tetragonal CrFeRh4Ga2 (P4/mmm) | r²SCAN | elastic constant C11 367 GPa | elastic constant C12 111 GPa | elastic constant C13 170 GPa | elastic constant C33 306 GPa | elastic constant C44 127 GPa | elastic constant C66 68.3 GPa
Sr2Ag2In (C2/c) | r²SCAN | elastic constant C44 16.8 GPa | elastic constant C55 21.8 GPa | elastic constant C66 14.2 GPa | elastic constant C15 -4.7 GPa | elastic constant C25 0.3 GPa | elastic constant C35 -2.8 GPa
triclinic CuIn2Se3S (P1) | r²SCAN+rVV10 | elastic constant C45 -0.1 GPa | elastic constant C46 0.4 GPa | elastic constant C56 -0.2 GPa
orthorhombic Zr2Cu2Sn (Cmmm) | r²SCAN | elastic constant C44 60.4 GPa | elastic constant C55 51.3 GPa | elastic constant C66 77.0 GPa
monoclinic Ca2HfMoO6 (P2_1/c) | r²SCAN+U | elastic constant C44 91.8 GPa | elastic constant C55 73.1 GPa | elastic constant C66 110 GPa | elastic constant C15 1.4 GPa | elastic constant C25 -1.0 GPa | elastic constant C35 5.0 GPa
CePtBi (F-43m) | r²SCAN+rVV10 | elastic constant C11 155 GPa | elastic constant C12 59.2 GPa | elastic constant C44 33.1 GPa
CaPt3P (P4/nmm) | r²SCAN | elastic constant C11 240 GPa | elastic constant C12 79.5 GPa | elastic constant C13 122 GPa | elastic constant C33 269 GPa | elastic constant C44 56.5 GPa | elastic constant C66 56.4 GPa
G-La2Si2O7 | r²SCAN | elastic constant C11 131 GPa | elastic constant C12 51.1 GPa | elastic constant C13 50.7 GPa | elastic constant C22 154 GPa | elastic constant C23 76.4 GPa | elastic constant C33 167 GPa